When monoclinic VFeLi2O4 (Cm) is calculated with r2SCAN, the maximum local magnetic moment is 3.70 μB and the energy of the lowest non-ferromagnetic order relative to the ferromagnetic state is -146 meV per magnetic atom.